{"compound": "CsCl-type LaTl", "space_group": "Pm-3m", "system": "(110) surface, 13.9 Å film", "method": "LDA", "density of states within about 0.2 eV of the Fermi level [states/eV per atom]": 1.072}
{"compound": "MgAg2Cu", "space_group": "I-4m2", "system": "(100) surface plane, 3.9 Å film", "method": "PBEsol", "density of states within about 0.2 eV of the Fermi level [states/eV per atom]": 0.392}
{"compound": "BaGa2Si2", "space_group": "Cmcm", "system": "(100) surface plane, 8.5 Å film", "method": "r2SCAN", "density of states within about 0.2 eV of the Fermi level [states/eV per atom]": 0.203}
{"compound": "MnSbTe", "space_group": "P3m1", "system": "2D form, 3 layers", "method": "HSE06", "density of states within about 0.2 eV of the Fermi level [states/eV per atom]": 0.400, "spin polarisation near the Fermi level [%]": -2.48, "largest spin moment on one atom [μB]": 3.895}
{"compound": "Hf2Au8Zn", "space_group": "Immm", "system": "(010) surface plane, 9.8 Å film", "method": "r2SCAN+SOC", "density of states within about 0.2 eV of the Fermi level [states/eV per atom]": 0.400}
{"compound": "LaRhSi2", "space_group": "Cmcm", "system": "(001) surface, 8.4 Å film", "method": "PBEsol", "density of states within about 0.2 eV of the Fermi level [states/eV per atom]": 0.608}
{"compound": "LaGa2Al4", "space_group": "Cmmm", "system": "(100) surface, 8.5 Å film", "method": "r2SCAN", "density of states within about 0.2 eV of the Fermi level [states/eV per atom]": 0.439}
{"compound": "LaAu2ZnGa2", "space_group": "P-3m1", "system": "(11-20) surface, 6.6 Å film", "method": "HSEsol", "density of states within about 0.2 eV of the Fermi level [states/eV per atom]": 0.561}
{"compound": "Fe3Co", "space_group": "P4/nmm", "system": "(100) surface plane, 8.4 Å film", "method": "r2SCAN", "density of states within about 0.2 eV of the Fermi level [states/eV per atom]": 0.609, "spin polarisation near the Fermi level [%]": -55.06, "largest spin moment on one atom [μB]": 3.246}
{"compound": "L12 Fe3Ga", "space_group": "Pm-3m", "system": "(311) surface, 4.3 Å film", "method": "r2SCAN", "density of states within about 0.2 eV of the Fermi level [states/eV per atom]": 0.576, "spin polarisation near the Fermi level [%]": -35.08, "largest spin moment on one atom [μB]": 3.003}
{"compound": "TaPt", "space_group": "Pmma", "system": "(001) surface plane, 14.9 Å film", "method": "MVS", "density of states within about 0.2 eV of the Fermi level [states/eV per atom]": 0.769}
{"compound": "LuSn2", "space_group": "Cmcm", "system": "(001) surface, 10.6 Å film", "method": "BEEF-vdW", "density of states within about 0.2 eV of the Fermi level [states/eV per atom]": 0.619}
{"compound": "HfGa2", "space_group": "Cmmm", "system": "(100) surface plane, 3.9 Å film", "method": "PBEsol", "density of states within about 0.2 eV of the Fermi level [states/eV per atom]": 0.757}
{"compound": "PtCu8", "space_group": "I4/mmm", "method": "mBEEF", "density of states within about 0.2 eV of the Fermi level [states/eV per atom]": 0.287}
{"compound": "Zr4TaC4", "space_group": "I4/m", "system": "(100) surface plane, 14.5 Å film", "method": "HSE06", "density of states within about 0.2 eV of the Fermi level [states/eV per atom]": 0.377}
{"compound": "Ba6NiAu", "space_group": "P-31c", "system": "(10-10) surface plane, 13.3 Å film", "method": "MS1", "density of states within about 0.2 eV of the Fermi level [states/eV per atom]": 0.874}